Calculated properties

Nb2WSi2 (space group P4/mbm), (100) surface, 13.1 Å film by r²SCAN+SOC => WF 4.43 eV
ZrAgAl (space group P63/mmc) by HSE06 => DOS within ~0.2 eV of EF 0.712 states/eV per atom
monoclinic V₃Ti₅C₂N₂ (space group Cm, #8) by LDA => DOS within ~0.4 eV of EF 0.595 states/eV per atom
tetragonal Sr₄SbTe₂Cl (space group I4/mmm, #139), (100) slab, thickness t = 13.0 Å by HSE06 => IP 4.09 eV
tetragonal InFeZr₂ (space group P4/mmm, #123) by LDA (remark: doubtful: it includes the strain energy of another functional's geometry) => enthalpy of formation -0.30 eV atom⁻¹
Ti5Ge3 (space group P-31m), In substituting for Ge, 1 in 18 by r2SCAN => DOS within ~0.4 eV of EF 0.680 states/eV per atom
orthorhombic HfSi₃O₈ (space group Immm, #71) by r2SCAN (remark: doubtful: the cell and its end members may not have kept one structure) => enthalpy of mixing ΔH_mix from the P42/mnm end members HfO₂ and SiO₂ 171.2 meV per atom
RuNi3Si8 (space group Fmmm), neutral Ni vacancy (site 2 of 2), 24-atom cell, from the pure elements by MS-PBEl (remark: doubtful: it includes the strain energy of another functional's geometry) => energy of formation 2.20 eV